Simulation summary

We ran DFT (r2SCAN) on LiPt3 (Pm-3m) and found that its calculated density is 17.23 g cm⁻³, its decomposition energy (negative if stable) is 15 meV atom⁻¹, its E_coh is 5.11 eV/atom and its total density of states (TDOS) at EF is 0.52 per eV per atom.
We ran DFT (r2SCAN) on LiTbSe₂ (#166) (remark: 4f moments left out) and found that its net magnetic moment μ is 0.00 μB per atom.
We ran hybrid DFT (HSE06) on Na₂(BH₄)Cl (#164) and found that its calculated smallest direct gap is 6.69 eV.
We ran DFT (PBEsol) on Fe₂GeO₅ (#62) and found that its G-modulus is 47 GPa and its Young's modulus is 125 GPa.
We ran DFT (r2SCAN) on the (011) surface of Y5TaWO12 (P-1) and found that its surface energy σ is 1.24 J/m^2.
We ran r2SCAN+rVV10 on B2AsP (I-42d) and found that its E_f is -0.30 eV/atom.
When NbGaAl₂ (#119) is calculated with DFT (r2SCAN), the G-modulus is 110 GPa and the Young's modulus is 261 GPa.
We ran hybrid DFT (HSE06) on ordered Sn₀.₅Ge₀.₂₅Si₀.₂₅ (#122) and found that its net magnetic moment μ is 0.00 μB per atom.
When a (100)-oriented surface of spinel MgCo₂O₄ (on: cation, u: Co 0.5) is calculated with r2SCAN+U with 0.5 eV on Co, the H₂O adsorption energy at a metal or metalloid cation site is -1.47 eV, the NH₃ adsorption energy at a metal or metalloid cation site is -1.65 eV and the adsorption energy difference (H₂O minus NH₃) at a metal or metalloid cation site is 0.18 eV.
We ran DFT (r2SCAN) on a (001)-oriented surface of SrCoAl₄ (#51) (spin-restricted) and found that its WF is 2.40 eV.
We ran DFT (r2SCAN) on a (21-30)-oriented surface of YNi₂Zn₃ (#191) (spin-restricted) and found that its surface energy σ is 1.57 J/m^2.
We ran DFT (r2SCAN) on a (100)-oriented surface of MoO₃ (#197) and found that its surface energy σ is 0.35 J/m^2.